First-principles data

compound, symmetry, system, method, remark, result
Rh2In3Sb, "I-4m2, No. 119", -, r2SCAN meta-GGA, -, formation enthalpy -0.4 eV per atom
Zr3Ta6C7, "P-31m, No. 162", dilute Cu dopant, r2SCAN meta-GGA, -, Cu solution energy E_sol 2.70 eV; Cu solution enthalpy at saturation 2.70 eV; lattice volume change per dissolved copper atom -1.2 Å³; solution enthalpy difference (at saturation minus from the element) 0.00 eV
(0001) HgGa2Se2 surface, "R-3m, No. 166", -, "band alignment (HSE06, as a correction to r²SCAN+rVV10)", -, HSE06 limiting barrier height for carriers from InP 0.06 eV; hybrid-functional (HSE06) hole barrier ΔEv from InP for the most stable surface 0.06 eV; electron injection barrier from InP at the most stable face (HSE06) 0.22 eV
(010) Ba31CaTi7SiN32 surface, "P1, No. 1", -, r2SCAN meta-GGA, may be polar, surface energy σ 0.7 J/m^2
Sr2MgOsSi2, "P4/nmm, No. 129", elements: metals, DFT (PBEsol), -, minimum swap energy ΔE_swap over pairs of unlike atoms 1.99 eV
TiMnCo2Sb2, "I-42d, No. 122", -, r2SCAN meta-GGA, -, largest local moment 3.74 μ_B; magnetization 0.35 T; magnitude of the spin polarisation of the Fermi-level density of states 100 %; magnetic energy difference ΔE = E_other − EFM (lowest-energy other order) 57 meV per magnetic atom
KU2N2Te2, "I4/mmm, No. 139", -, r2SCAN meta-GGA, -, largest local moment 1.39 μ_B; magnetization 0.21 T; magnitude of the spin polarisation of the Fermi-level density of states 100 %; magnetic energy difference ΔE = E_other − EFM (lowest-energy other order) 6 meV per magnetic atom
Sr3Po2Br2, R-3m, Rb on Sr's site, "r²SCAN+rVV10, against HSE06's band edges", -, acceptor energy level EA measured from the top of the valence band 0.60 eV; depth ΔE of the deepest defect level from the closer of Ec and Ev 0.60 eV; acceptor-related photoluminescence band maximum ħω_max 1.86 eV; classical carrier capture barrier ΔEb 1.92 eV
Pb8Te, I4/mmm, -, r²SCAN+rVV10, -, magnetic moment 0.0 μB per atom
BaCaSi4O10, "P4/ncc, No. 130", -, HSE06 hybrid DFT, -, calculated band-gap energy 6.0 eV
ZrCrGe, "Pnma, No. 62", -, r2SCAN meta-GGA, -, mass per unit volume 6.93 g cm⁻³; energy above the convex hull of competing phases 23 meV atom⁻¹; cohesive energy 4.93 eV per atom; density of states at the Fermi level 0.60 per eV per atom
Ba4Nb12O19, Pmmm, -, r2SCAN meta-GGA, -, shear modulus G 106 GPa; E 270 GPa
YCuMg3S5, C2/m, -, r2SCAN meta-GGA, -, atomic volume 18 Å³/atom
Nb2OsAl3, P63/mmc, -, r2SCAN meta-GGA, -, "√⟨v_F²⟩ 3.57 10⁵ m/s; ωp,a 3.38 eV; b-axis plasma frequency 3.38 eV; Drude plasma frequency for E ∥ c 3.54 eV"
(111) CdS2 surface, "Pnnm, No. 58", -, r²SCAN+rVV10, -, surface energy σ 0.6 J/m^2
Nd3YAl4O12, R-3c, -, HSE06 hybrid DFT, -, atomic volume 10 Å³/atom